First-principles data

formula, space group, case, method, remark, result
MoWSe2Te2, P3m1, "Cr(W) center, 1 in every 4 substituted", rev-vdW-DF2, doubtful, lattice constant a 3.412 Å; lattice constant c 13.55 Å; mean distance from the doped site to its 6 nearest neighbours 2.569 Å; change in volume per atom -0.715 %
Mo2WTa2, I4mm, "Pb(Ta) center (next to 4 Mo and 4 W), dopant: Pb, 10%", DFT-PBEsol, -, lattice constant a 3.196 Å; lattice constant c 16.06 Å; mean distance from the doped site to its 8 nearest neighbours 2.849 Å; change in volume per atom 1.233 %
PtK2F6, P-3m1, "O(F) center, dopant: O, 5.56%", DFT-PBEsol, doubtful, lattice constant a 5.721 Å; lattice constant c 4.539 Å; mean distance from the doped site to its nearest neighbour 1.846 Å
Mo4TaSc, F-43m, "Zr(Sc) center, 1 in every 4 substituted", DFT-PBE, -, lattice constant a 7.507 Å; mean distance from the doped site to its 16 nearest neighbours 3.152 Å; change in volume per atom 0.213 %